amorphous In-Zn-O with In:Zn = 1:3, Zn atom (bonded to 4 O; 2.59 Å from the defect) at interstitial H (charge -1; as H on metal; nearest metals Zn at 1.7 Å, In at 1.9 Å, Zn at 2.6 Å, Zn at 2.8 Å and Zn at 3.2 Å) by HSE06 on r2SCAN geometries (remark: such values missed their lab check; a learned potential made the glass; usually not the lowest form at this charge) → ⁶⁷Zn quadrupolar coupling constant C_Q 18.8 MHz
bare Cu(111) slab, one impact of a neutral 50 eV Ar atom, incident along the normal, on a line that passes 0.71 Å from Cu at the top and 1.90 Å from Cu at the top, slab at 0 K, depths below the host's highest atom, negative above it by r2SCAN molecular dynamics (remark: one trajectory, not a mean) → ΔE_pot at 24.3 fs 14.90 eV, ΔE_pot at 33.5 fs 18.23 eV, ΔE_pot at 62.9 fs 19.01 eV, ΔE_pot at 77.8 fs 21.65 eV, ΔE_pot at 91.1 fs 25.35 eV, ΔE_pot at 117.7 fs 25.42 eV
(110) slab in vacuum with 9 cation layers cleaved from bulk rock-salt MgO (space group Fm-3m), bare by one-shot HSE06 on r2SCAN+rVV10 orbitals and geometries (remark: not checked against measurements; the k-mesh can miss a band edge) → ionisation energy I (mean of top and bottom faces) 5.69 eV, electron affinity averaged over both surfaces 2.12 eV, computed band gap Eg (counting any surface states) 3.58 eV
an adlayer of atomic P on Si-terminated Mo5Si3(110), 1.01 nm² cell by r2SCAN+rVV10//rev-vdW-DF2 (remark: not checked against measurements) → E_form per adsorbate (mean, 15.9 nm⁻², reference states PH3(g), H2(g)) -0.34 eV, E_form per adsorbate (mean, 16.9 nm⁻², reference states PH3(g), H2(g)) -0.30 eV, E_form per adsorbate (mean, 17.9 nm⁻², reference states PH3(g), H2(g)) -0.24 eV
bare Rh(111), surface Rh atom (bonded to 9 Rh, and to C and Co of the adsorbate; 0.2 Å above the adsorbate-free surface's top heavy atom; one of 2 alike) beside reacted dicobalt hexacarbonyl tert-butylacetylene (split into C10H10Co2O4 (on Rh) and 2 × CO (on Rh)), coverage 1.01 per nm² by PBEsol ΔSCF on r2SCAN+rVV10 geometries (remark: its lab check passed, but had no case like this; other products may be lower) → Rh 3d5/2 binding energy (referenced to the Fermi level, calibrated to one measured line) 306.93 eV, ΔBE(Rh 3d5/2) vs. the substrate peak -0.29 eV
pair of neutral Ar and I atoms in vacuum, lowest electronic state found, head-on collision, by centre-of-mass energy by scalar-relativistic Hartree-Fock (remark: not checked against measurements) → distance of closest approach at 1 eV 2.641 Å, distance of closest approach at 3 eV 2.272 Å, distance of closest approach at 10 eV 1.868 Å, distance of closest approach at 30 eV 1.510 Å, distance of closest approach at 100 eV 1.171 Å, distance of closest approach at 300 eV 0.867 Å
amorphous InGaZnO4 of low density (5.24 g/cm³), O atom (bonded to 2 Ga and 2 Zn; 3.78 Å from the defect) at an O vacancy holding one H (charge -1; as H on metal; the missing O was bonded to 2 In and 2 Zn; nearest metals In at 1.7 Å, Zn at 1.8 Å, In at 2.1 Å, Zn at 2.3 Å and Ga at 3.4 Å) by LAK on r2SCAN geometries (remark: such values missed their lab check; a learned potential made the glass; it may ionize in a larger cell; metals trap two of the electrons, and in HSE06 such forms are almost never as stable as charge +1) → ¹⁷O quadrupolar coupling constant C_Q -2.84 MHz
reaction Rh(CH2CHCH2)3(g) + Si2H6(g) → Rh(CH2CHCH2)2(SiH3)(g) + SiH3CH2CHCH2(g) by ωB97M-V//ωB97X-D3(BJ) (remark: not checked against measurements) → ΔH‡ (298 K, singlet path, vs. separated reactants) 38.2 kJ mol⁻¹
low-cristobalite SiO2(101) (single-silanol coverage: 4.9 nm⁻²), band of the bend of OH bonded to Hf and Si (mixed with the Si-O stretch of O bonded to Hf and Si; 2 modes per cell) at the reacting site after the step O-HfCl3* + NH3 → O-HfCl2(NH2)* + HCl (earlier: HfCl4 binds at O-H and loses Cl as HCl), 1.6 nm² cell by r2SCAN+rVV10 (remark: the product may have lower forms) → contribution of the assigned motion to the band 44 %
amorphous Ga2O3, O atom (bonded to 3 Ga; 2.55 Å from the defect) at an O vacancy holding one H (charge -1; as H on metal; the missing O was bonded to 3 Ga; nearest metals Ga at 1.5 Å, Ga at 1.7 Å, Ga at 2.2 Å, Ga at 2.9 Å and Ga at 3.4 Å) by r2SCAN meta-GGA (remark: not checked against measurements; a learned potential made the glass; metals trap two of the electrons, and in HSE06 such forms are almost never as stable as charge +1; includes a lasting rearrangement of the glass; without the cell's charged background, about 0.2 eV higher per unit of positive charge; with the core hole its sign may differ) → initial-state ΔBE(O 1s) vs. the O mean in the defect-free film -0.52 eV, initial-state O 1s core-level binding energy shift relative to the same atom in the defect-free structure -0.31 eV
an O vacancy in amorphous In-Zn oxide (In:Zn = 1:2), mean over sites, Fermi level at the conduction band minimum, against ½O2 by HSE06 (relaxed in HSE06) (remark: a learned potential made the glass; not checked against measurements; some of its traps are shallow in r2SCAN, and may ionise in a larger cell) → E_f (q = 0) 3.15 eV
hexagonal Ru (ruthenium) (P63/mmc), free-standing wire, 0.86 nm across and running along [10-10],, 20 atoms per repeat, 300 K, current along the wire, by projection on atomic spheres by r2SCAN meta-GGA (remark: magnetic here, unlike the bulk, perhaps spuriously; functionals differ widely on its moments; a lower magnetic state may have been missed) → ballistic conductance fraction at undercoordinated sites 84.0 %
am-Al2O3 with a surface OH concentration of 7.2 per nm², surface Al atom (bonded to 4 O, and to N of the adsorbate; 1.7 Å below the adsorbate-free surface's top heavy atom) beside intact adsorbed trimethyl(pyrrolidino)silane, coverage 0.90 per nm² by r2SCAN ΔSCF on r2SCAN+rVV10 geometries (remark: its lab check passed, but had no case like this; one small patch, and a learned potential made the glass; the surface is metastable, as it has a lower form; its calibration, in a metal, may not carry over; a bond of the surface opens) → aluminum 2p3/2 ionisation energy referred to the adsorbate-free surface's vacuum level after calibration against a single measured line 79.97 eV
amorphous In-Ga oxide (In:Ga = 3:1), In atom (bonded to 6 O at 2.08 to 2.34 Å) (the lower in coupling of 2 such), defect-free, quenched sample 4 by LAK on r2SCAN geometries (remark: such values missed their lab check, which had only other elements; a learned potential made the glass) → indium-115 quadrupolar coupling C_Q -167 MHz
bare, unpassivated (10-10) GaN, surface Ga atom (bonded to 3 N, and to Cl of the adsorbate; 0.2 Å below the adsorbate-free surface's top heavy atom) beside reacted SiMe3Cl (split into C2H6ClSi (on Ga and N) and CH3 (on Ga)), coverage 1.01 per nm² by HSE06 ΔSCF on r2SCAN+rVV10 geometries (remark: its lab check passed, but had no case like this; other products may be lower) → ΔBE(Ga 2p3/2) vs. the substrate peak 0.49 eV
(110) face of bare molybdenum, ordered monolayer of the amine C10H6F17N (R-NH2 → RNH2*, R = 1H,1H,2H,2H-perfluorodecyl), 2.38 molecules per nm², 1 per cell by rev-vdW-DF2 (remark: this kind of calculation missed its lab check) → monolayer thickness d between the uppermost atoms of the uncoated substrate and of the molecules, neglecting H 10.5 Å
reaction Nb(CH3O)5(g) + SiH4(g) → Nb(CH3O)4(SiH3)(g) + CH3OH(g) by transition-state theory with Eckart tunneling on ωB97M-V//ωB97X-D3(BJ) (remark: not checked against measurements) → decadic logarithm of the fraction of reactive collisions in the infinite-pressure limit at 100 °C -22.8, decadic logarithm of the fraction of reactive collisions in the infinite-pressure limit at 200 °C -18.9, decadic logarithm of the fraction of reactive collisions in the infinite-pressure limit at 300 °C -16.3, decadic logarithm of the fraction of reactive collisions in the infinite-pressure limit at 400 °C -14.5
gallium-doped Hf0.5Zr0.5O2, antipolar orthorhombic phase (Pbca), 6.25% of cation sites doped, 1.56% of oxygen sites vacant as compensation, clamped to the polar phase's (001) plane at +2% biaxial strain, in its own lowest orientation, one quasi-random Hf15Zr15Ga2O63 cell by GGA-PBEsol (remark: not checked against measurements) → shortest pseudocubic lattice parameter 4.920 Å, middle pseudocubic lattice parameter 5.123 Å, longest pseudocubic lattice constant 5.340 Å
reaction Pt(MeCp)* → Pt* + (MeCp)* on Si-terminated PtSi(011) (axes b < a < c) by harmonic transition-state theory on rev-vdW-DF2 (remark: this method missed its lab check on barriers; the saddle is mainly another motion than the bond's breaking) → log10 of the forward rate constant in s⁻¹ at 200 °C 6.6, log10 of the forward rate constant in s⁻¹ at 300 °C 7.7, log10 of the forward rate constant in s⁻¹ at 400 °C 8.5, log10 of the reverse rate constant in s⁻¹ at 300 °C, per site at unit coverages 11.1
gaseous TiCp(OMe)2, name: (cyclopentadienyl)dimethoxotitanium by ωB97X-D3(BJ) → shortest center-to-ligand Ti-C distance 2.342 Å, center-to-ligand d_max(Ti–C) 2.374 Å, centre-to-ligand Ti–O distance 1.811 Å, smallest Cp–Ti–O bond angle 121 °, largest Cp(centroid)–Ti–O angle 124 °, O–Ti–O interatomic angle 115 °
gaseous FeH(CO), name: carbonylhydridoiron by ωB97X-D3(BJ) → R_Fe–H 1.626 Å, R_Fe–C 1.844 Å, θ_C-Fe-H 180 °
Ir(111) surface with a 1/4 ML (2×2) oxygen overlayer in fcc hollow sites, surface Ir atom (bonded to 9 Ir, and to O of the adsorbate; 1.2 Å below the adsorbate-free surface's top heavy atom) beside intact adsorbed MeOH, coverage 0.98 per nm² by r2SCAN on r2SCAN+rVV10 geometries → Bader charge on Ir in the ground state 0.12 e, Bader charge of Ir with the core hole (hole charge included) -0.04 e
4H-SiC (P63mc), vacancy of Si next to interstitial O, 4H polytype, charge +1, spin 1/2, on the hexagonal site of Si, about Cs symmetry, nucleus: O with 3 C at 1.65 to 1.66 Å, part of the defect, 2.6 Å from the atom with the most spin by r2SCAN on HSE06 geometries (remark: a lower, rearranged state exists; in a test radical the isotropic part was over 25% off the all-electron value) → ¹⁷O Fermi contact term -93.0 MHz, ¹⁷O anisotropic hfi parameter (A∥ − a)/2 -3.94 MHz
free-standing HfO2 slab (parent phase: polar orthorhombic Pca21, orientation: (110), cation layers: 8), polar axis c, with 3 × (O added as a peroxide) on each face per 36 Å² cell by r2SCAN on r2SCAN+rVV10 geometries (remark: not checked against measurements) → γ_surf (mean of both faces, relative to the crystal and free O2 at 0 K) 2.43 J m⁻², energy with respect to the bulk monoclinic (P21/c) phase and isolated O2 at 0 K 754.5 meV per cation, parent-crystal ΔE vs. bulk monoclinic (P21/c) 61.7 meV per cation, peroxide formation energy per added O, referenced to the clean slab and O2 (negative = exothermic) 0.464 eV, absolute vacuum-level difference between the two surfaces 0.45 eV
reaction Ni(CH3CH(CH2)CH3)(tmeda)Cl* + H* → Ni(tmeda)Cl* + CH3CH(CH3)CH3* on Al/Ni-terminated NiAl(110), tmeda: tetramethylethylenediamine by harmonic transition-state theory on r2SCAN+rVV10//rev-vdW-DF2 (remark: the same calculation in rev-vdW-DF2 missed its lab check on barriers; further bonds break past the saddle) → log10 of the forward rate coefficient in s⁻¹ per surface site at 200 °C, for unit coverages of the reactants 5.6, log10 of the forward rate coefficient in s⁻¹ per surface site at 300 °C, for unit coverages of the reactants 7.0, log10 of the forward rate coefficient in s⁻¹ per surface site at 400 °C, for unit coverages of the reactants 8.0, log10 of the reverse rate constant in s⁻¹ at 300 °C, per site at unit coverages -6.0
gas-phase reaction GaI3 + H2S → GaI2(SH) + HI by CCSD(T)//PBE0-D3(BJ) (remark: not checked against measurements; the barrier from the reactants' complex may be much higher) → Δ‡H (one step, 298 K, from separated reactants) 37.3 kJ mol⁻¹
anosovite-type tantalum(V) nitride, silicon interstitial defect (Si_i), with the pure elements as reservoirs by HSE06 hybrid DFT (remark: a lower state may be missing; not checked against measurements) → defect formation energy E^f for a mid-gap Fermi level -1.90 eV, favored charge state for the Fermi level at the gap center 4 e, ΔEf(q = +4) with the Fermi energy at the VBM -6.44 eV
gas-phase dissociative ionization e⁻ + Al(OMe)2 → Al(OMe) + OCH3⁺ (rearranged) + 2 e⁻ by ωB97M-V//ωB97X-D3(BJ) (remark: not checked against measurements) → minimum energy thermochemically required for the reaction at 0 K 9.65 eV
clean NiSi(010) (Pnma setting, b the shortest axis), C atom (in C8H13Pt; bonded to 3 H and C) of reacted Pt(MeCp)Me3 (split into C8H13Pt (on Si) and CH3 (on Si)), coverage 0.89 per nm² by r2SCAN on r2SCAN+rVV10 geometries (remark: the thin slab distorts; the surface is metastable, as it has a lower form; other products may be lower; the hole is probably overscreened in this small cell; a charge-transfer final state, so the main line may lie higher) → Bader charge of C with the core hole (hole charge included) -1.11 e, increase in the adsorbate's Bader electron population with the core hole (an overestimate of the charge transfer) 0.52
acid hydrolysis of the Al–Sb bond in the AlSb cluster model Al(OH)2(H2O)-SbH2 by aqueous H3O⁺, 3 further explicit waters, etchant at 1 mol/L, hydrolysis by PBE0-D3(BJ)/SMD//B3LYP-D4 (remark: this method missed its lab check; in ωB97M-V/SMD it lies below a neighboring minimum, so is no barrier from that side; includes the metal's uptake of water; the metal may hold too few waters) → Gibbs free energy of the second transition state (H transfer) relative to the separated reactants at 25 °C -0.8 kJ mol⁻¹
rutile-structured TiO2, (101) film at -1% biaxial strain, space group P21/c, the ideal rutile cell's axes by DFT-LDA (remark: the same calculation in r2SCAN+rVV10 missed its lab check; r2SCAN+rVV10 missed a lab check of how strain shifts anatase's soft mode; undoped rutile TiO2 comes out much too soft) → wavenumber of the soft transverse optical phonon polarised along a 131 1/cm, soft-mode frequency ωs in the b direction 146 1/cm, soft-mode frequency along the c axis 131 1/cm, soft-mode share of the a-axis lattice permittivity 0.64, relative contribution of the soft mode to the lattice dielectric constant along b 0.92, relative contribution of the soft mode to the lattice dielectric constant along c 0.51
pair of neutral Ge and Ir atoms in vacuum, lowest electronic state found, relative to the separate atoms by scalar-relativistic Hartree-Fock (remark: not checked against measurements; lacks spin-orbit coupling, which matters here) → interaction potential at an internuclear distance of 1.6 Å 10.78 eV, interaction potential at an internuclear distance of 1.8 Å 2.797 eV, interaction potential at an internuclear distance of 2 Å -0.181 eV